## Ag2ICl (R-3m), ion: Ag, by: vacancy, directions: 1
r2SCAN+rVV10 (on a learned potential's structures, which DFT didn't relax again where its forces were small, with any size correction from that potential's own relaxations) results
migration barrier for Ag by vacancies: 0.19 eV

## Ag3I2Cl (Cmcm), ion: Ag, by: vacancy, directions: 1
r2SCAN+rVV10 (on a learned potential's structures, which DFT didn't relax again where its forces were small, with any size correction from that potential's own relaxations) results
migration barrier for Ag by vacancies: 0.05 eV